Simulation summary

| Crystal | Space group | System | Theory | Remark | Result |
|---|---|---|---|---|---|
| CuAgHgSnS4 | No. 82 | - | PBE0-1/3 | - | calculated band gap 2.17 eV |
| PdCu2Ag | No. 123 | - | MS2 | doubtful: it includes the strain energy of another functional's geometry | ΔHf -0.02 eV atom⁻¹ |
| Y2SSe2 | No. 71 | +1.5% biaxial strain in the (100) plane | r2SCAN | - | average volume per atom 28.6 Å^3/atom |
| SrZnAgSn2 | No. 119 | - | PET-OMat-S (machine-learned potential) | - | ΔHf -0.37 eV atom⁻¹ |
| InGa3Al2As6 | Cm | - | PBEsol | without LO-TO splitting | top zone-centre optical mode 357 1/cm |
| NiRu3 | No. 12 | - | HSE06 | - | bulk modulus B 317 GPa |
| MgCd2Zn3S6 | No. 8 | - | PBEsol | - | min. optical phonon freq. at Γ (imag. as negative) 47.04 1/cm; relative permittivity εr (electronic contribution, averaged over directions) 5.839; long-wavelength refractive index n∞ averaged over polarisation directions 2.416 |
| Cs2ZnF5 | No. 123 | -1% biaxial strain in the (001) plane | MACE-MPA-0 (machine-learned potential) | - | min. optical phonon freq. at Γ (imag. as negative) -52.18 1/cm |
| RbAgGe2 | No. 123 | - | PBEsol | - | calculated minimum direct band gap 0.692 eV |
| trigonal GeSb4Te7 | - | - | LDA | - | min. optical phonon freq. at Γ (imag. as negative) 21.28 1/cm |
| Nb | No. 70 | +1.5% biaxial strain in the (010) plane, other dimensions held | LDA | - | density of states N(E) averaged over approximately EF ± 0.2 eV 1.112 states/eV per atom; mean magnitude of the group velocity on the Fermi surface 5.601 10⁵ m/s; strain energy 7.735 meV/atom; mean in-plane stress σ∥ (positive = tensile) 5.597 GPa |
| BaCaBeSb2 | Cmc21 | at 0.5 GPa | r2SCAN+SOC | - | calculated band gap 0.24 eV |